Computed values

Within PBEsol, Fe5CoPd2Ni2 [P4/mmm] is found to have a bulk modulus K of 205 GPa.